Computed values

[HSE06] LuN2OTa (space group P4mm), at p = 10 GPa: effective mass of electrons = 0.24 m_0
[MACE-MPA-0 (machine-learned potential)] CoCu2Ti2 (space group P-3m1): volume per atom = 13.5 Å^3/atom